Computed values

Calculations on a substitutional Ge impurity at a lattice site 2.3 Å beneath the (111) surface of Pt with rev-vdW-DF2 (remark: this method missed its lab check on pure metals) yield a substitutional formation energy E$_{form}$ (Ge supplied by solid germanium, Pt removed to solid platinum) of -1.00 eV and an energy of the impurity at this site relative to the same kind of site 4.6 Å deep (negative means more stable here) of -0.19 eV.

Calculations on W_Nb in a-NbN (arithmetic mean over sites) with DFT-r2SCAN (remark: not checked against measurements; a learned potential made the glass) yield a formation energy of the substitutional atom, bulk W and Nb references of 1.79 eV.

With rev-vdW-DF2, we obtain for Ge in place of one Si atom 4.4 Å below the Si-terminated C54-TiSi2(111) surface (axes a < b < c) (remark: this method missed its lab check on pure metals; the clean surface is partly reconstructed) a substitutional formation energy E$_{form}$ (Ge supplied by solid germanium, Si removed to solid silicon) of 0.29 eV.

Calculations on Al/Rh-terminated RhAl(110) with one Al atom 4.3 Å below the surface replaced by Ge with RPBE on rescaled rev-vdW-DF2 geometries (remark: the same calculation in rev-vdW-DF2 missed its lab check on pure metals) yield a substitutional formation energy E$_{form}$ (Ge supplied by solid germanium, Al removed to solid aluminum) of 1.57 eV.

With BEEF-vdW on rescaled rev-vdW-DF2 geometries, we obtain for Ni/Si-terminated NiSi(111) with one Ni atom 4.0 Å below the surface replaced by As (b < a < c setting) (remark: the same calculation in rev-vdW-DF2 missed its lab check on pure metals; metastable, as a structure with a displaced host atom lies over 1 eV lower) an E$_{sub}$ (As from AsH$_3$(g) − 3/2 H$_2$(g), Ni to FM bulk Ni) of 2.53 eV.

Calculations on Al/Sc-terminated Al$_3$Sc(111) with one Al atom 4.9 Å below the surface replaced by Ni with r²SCAN+rVV10 on rescaled rev-vdW-DF2 geometries (remark: the same calculation in rev-vdW-DF2 missed its lab check on pure metals) yield a ΔE$_{subst}$ with ferromagnetic Ni(s) as source and Al(s) as sink of 0.15 eV.

Calculations on Ag in place of one Ti atom 4.2 Å below the Al-terminated γ-TiAl(110) surface (indices of the four-atom cell) with r²SCAN+rVV10 on rescaled rev-vdW-DF2 geometries (remark: the same calculation in rev-vdW-DF2 missed its lab check on pure metals; the slab may have a lower magnetic state) yield a substitutional formation energy E$_{form}$ (Ag supplied by solid silver, Ti removed to solid titanium) of 0.96 eV.

Calculations on P in place of one Ir atom 4.6 Å below the stepped Ir(211) surface with RPBE on rescaled rev-vdW-DF2 geometries (remark: the same calculation in rev-vdW-DF2 missed its lab check on pure metals) yield a P-on-Ir defect formation energy E$_f$ (chemical potentials: gas-phase PH$_3$ − 3/2 H$_2$ for P, elemental solid for Ir) of 1.51 eV.

Calculations on the Al-terminated NiAl(100) slab with one N atom substituted for Al in its uppermost atomic plane (N moves off-site on relaxation) with rev-vdW-DF2 (remark: this method missed its lab check on pure metals; the clean slab may be magnetic; metastable, as the impurity lies over 1 eV lower away from the site) yield a N-on-Al defect formation energy E$_f$ (chemical potentials: gas-phase NH$_3$ − 3/2 H$_2$ for N, elemental solid for Al) of 2.46 eV.

Calculations on one W-for-Si substitution 1.4 Å deep in NiSi$_2$(111) with Si termination with BEEF-vdW on rescaled rev-vdW-DF2 geometries (remark: the same calculation in rev-vdW-DF2 missed its lab check on pure metals) yield a substitutional formation energy E$_{form}$ (W supplied by solid tungsten, Si removed to solid silicon) of 1.71 eV and an energy of the impurity at this site relative to the same kind of site 4.6 Å deep (negative means more stable here) of 0.43 eV.

Calculations on Hf in place of one Co atom 4.1 Å below the Al/Co-terminated CoAl(110) surface with r²SCAN+rVV10 on rescaled rev-vdW-DF2 geometries (remark: the same calculation in rev-vdW-DF2 missed its lab check on pure metals; the slab may have a lower magnetic state) yield an energy to replace one cobalt atom with hafnium, using solid hafnium and ferromagnetic solid cobalt as reservoirs of 2.92 eV.

With RPBE on rescaled rev-vdW-DF2 geometries, we obtain for the Si-terminated PtSi(011) slab with one Mo atom substituted for Si in its uppermost atomic plane (molybdenum atom shifts off its nominal site on relaxing, crystal axes b < a < c) (remark: the same calculation in rev-vdW-DF2 missed its lab check on pure metals) a substitutional formation energy E$_{form}$ (Mo supplied by solid molybdenum, Si removed to solid silicon) of 2.66 eV and an energy of the impurity at this site relative to the same kind of site 5.1 Å deep (negative means more stable here) of -0.37 eV.

With BEEF-vdW on rescaled rev-vdW-DF2 geometries, we obtain for O in place of one Al atom 1.1 Å below the Al-terminated Al3Ta(110) surface (O relaxes off the site) (remark: the same calculation in rev-vdW-DF2 missed its lab check on pure metals; metastable, as a structure with a displaced host atom lies lower) an E$_{sub}$ (O from H$_2$O(g) − H$_2$(g), Al to Al(s)) of 1.10 eV and an energy of the impurity at this site relative to the same kind of site 4.0 Å deep (negative means more stable here) of -1.15 eV.

With rev-vdW-DF2, we obtain for I substituting for one Co atom in the top layer of Co/Si-terminated CoSi$_2$(110) (I moves off-site on relaxation) (remark: this method missed its lab check on pure metals) a substitution energy with I referenced to HI(g) − ½ H$_2$(g) and Co to ferromagnetic bulk Co of -0.22 eV and an energy of the impurity at this site relative to the same kind of site 3.8 Å deep (negative means more stable here) of -5.03 eV.

Calculations on Ni in place of one Ru atom in the top plane of the stepped Ru(10-15) surface with BEEF-vdW on rescaled rev-vdW-DF2 geometries (remark: the same calculation in rev-vdW-DF2 missed its lab check on pure metals) yield a ΔE$_{subst}$ with ferromagnetic Ni(s) as source and Ru(s) as sink of -0.29 eV and an energy of the impurity at this site relative to the same kind of site 3.9 Å deep (negative means more stable here) of -0.64 eV.

With rev-vdW-DF2, we obtain for I in place of one Ir atom 4.4 Å below the Al/Ir-terminated IrAl(110) surface (remark: this method missed its lab check on pure metals) an E$_f$(I_Ir) vs. HI(g) − 0.5 H$_2$(g) and solid Ir of 6.70 eV.

With r²SCAN+rVV10 on rescaled rev-vdW-DF2 geometries, we obtain for one B atom filling a single Ta vacancy 3.3 Å beneath the Si-terminated (10-12) facet of TaSi$_2$ (B moves off-site on relaxation) (remark: the same calculation in rev-vdW-DF2 missed its lab check on pure metals; metastable, as the impurity lies lower away from the site) a B-on-Ta defect formation energy E$_f$ (chemical potentials: gas-phase BH$_3$ − 3/2 H$_2$ for B, elemental solid for Ta) of 3.06 eV.

Calculations on W in place of one Mo atom 4.6 Å below the Mo(100) surface with r²SCAN+rVV10 on rescaled rev-vdW-DF2 geometries (remark: the same calculation in rev-vdW-DF2 missed its lab check on pure metals) yield a substitutional formation energy E$_{form}$ (W supplied by solid tungsten, Mo removed to solid molybdenum) of 0.02 eV.

With PBEsol on r²SCAN geometries, we obtain for Cu_Ru in a-Ru$_{70}$Ta$_{30}$ (arithmetic mean over sites) (remark: not checked against measurements; a learned potential made the glass) a formation energy of the substitutional atom, bulk Cu and Ru references of 0.31 eV.

Calculations on one W atom filling a single Zr vacancy 4.3 Å beneath the Si-terminated (021) facet of ZrSi$_2$ (axes c < a < b) with BEEF-vdW on rescaled rev-vdW-DF2 geometries (remark: the same calculation in rev-vdW-DF2 missed its lab check on pure metals) yield a substitutional formation energy E$_{form}$ (W supplied by solid tungsten, Zr removed to solid zirconium) of 2.25 eV and an energy of the impurity at this site relative to the same kind of site 4.6 Å deep (negative means more stable here) of -0.04 eV.

With RPBE on rescaled rev-vdW-DF2 geometries, we obtain for the (112) slab of tetragonal MoSi$_2$ with one As atom substituted at the Mo site 3.1 Å below its Si-terminated surface (As moves off-site on relaxation) (remark: the same calculation in rev-vdW-DF2 missed its lab check on pure metals) an As-on-Mo defect formation energy E$_f$ (chemical potentials: gas-phase AsH$_3$ − 3/2 H$_2$ for As, elemental solid for Mo) of 3.66 eV and an energy of the impurity at this site relative to the same kind of site 5.0 Å deep (negative means more stable here) of -0.76 eV.

Calculations on Cu_Ti in a-TiSi (arithmetic mean over sites) with PBEsol on r²SCAN geometries (remark: not checked against measurements; a learned potential made the glass) yield a formation energy of the substitutional atom, bulk Cu and Ti references of 1.49 eV.

Calculations on Zr_Ta in a-Ta$_{36}$Si$_{14}$N$_{50}$ (arithmetic mean over sites) with RPBE on r²SCAN geometries (remark: not checked against measurements; a learned potential made the glass; only 1 site gave a value) yield a formation energy of the substitutional atom, bulk Zr and Ta references of -0.61 eV.

Calculations on Sn in place of one Co atom 0.1 Å below the Co/Si-terminated CoSi(100) surface (Sn relaxes off the site) with BEEF-vdW on rescaled rev-vdW-DF2 geometries (remark: the same calculation in rev-vdW-DF2 missed its lab check on pure metals; the clean slab may be magnetic; metastable, as the impurity lies lower away from the site) yield a substitution energy (Sn taken from solid α-Sn, Co returned to ferromagnetic solid Co) of 0.30 eV.